compound & case & method & remark & infrared intensity per cell of a single line as high as the gain peak [km/mol] \\
\hline
α-quartz SiO₂(10-10) slab with vicinal silanols at 7.6 per nm² & gain peak (mostly the O-H stretch of hydrogen-bonded OH bonded to Si) in the infrared difference spectrum (after less before, reacting groups only, field normal to the surface, 20 cm-1 line width) of the step O-H* + HfCl4 → O-HfCl3* + HCl, 1.3 nm² surface cell & r²SCAN+rVV10 & not checked against measurements; the product may have lower forms & 200 \\